{"compound": "molybdenum disilicide", "space_group": "No. 139", "system": "O(i) diffusion, highest-energy TS for 3D migration, O neighbors: 2 Si", "method": "r2SCAN meta-GGA", "energy ħω of the lower of the two O modes transverse to the diffusion path (frozen lattice) [meV]": 35, "energy ħω of the higher of the two O modes transverse to the diffusion path (frozen lattice) [meV]": 107}
{"compound": "TaTiN2", "space_group": "No. 141", "system": "oxygen trapped by the titanium vacancy, O, neighbours: 1×Ti, 2×Ta, 3×N", "method": "r2SCAN meta-GGA", "remark": "the real crystal is probably full of vacancies, unlike this ideal one", "lowest of the three local vibrational mode energies of O (host atoms fixed) [meV]": 65, "O vibrational energy ħω (middle of three modes, frozen host lattice) [meV]": 82, "ħω_max of the three O modes (fixed host) [meV]": 86}
{"compound": "platinum dialuminide", "space_group": "No. 225", "system": "O interstitial (O(i)), lowest-energy site, O coordinated by 3 Al, host Pt atoms relaxed off their lattice sites", "method": "r2SCAN meta-GGA", "lowest of the three local vibrational mode energies of O (host atoms fixed) [meV]": 34, "O vibrational energy ħω (middle of three modes, frozen host lattice) [meV]": 52, "ħω_max of the three O modes (fixed host) [meV]": 54}